Calculated properties

| Formula | Space group | System | Functional | Result |
|---|---|---|---|---|
| ordered Ge0.375Si0.625 | Pm | - | r²SCAN | lattice parameter a 5.518 Å; unit-cell edge length b 3.902 Å; unit-cell parameter c 7.800 Å |
| Bi2Sb2Te5Se(010) | Cm | film thickness 4.3 Å | PBE | valence band maximum below the vacuum level 5.00 eV |
| Ni4Pt3(100) | C2/m | film thickness 5.3 Å | MEAM (force field) | E_surf 2.03 J/m² |
| Al4PAs2Sb(11-20) | R3m | film thickness 10.2 Å | AM05 | electron affinity 4.34 eV |
| MnLi2N2 | P-3m1 | - | PBEsol | lattice parameter a 2.984 Å; unit-cell parameter c 5.328 Å |
| ordered NbSe1.25S0.75 | - | two-dimensional (2D) nanosheet | LDA (VWN) | mean density of states in a window of roughly ±0.4 eV centred on E_F 0.658 states/eV per atom |
| Zn4CdMg3O8 | P3m1 | - | MACE-MPA-0 (machine-learned potential) | formation energy per atom -1.96 eV/atom |
| 2H-VS2 | - | two-dimensional (2D) nanosheet, 4L | LDA | total magnetic moment per atom 0.00 Bohr magnetons per atom |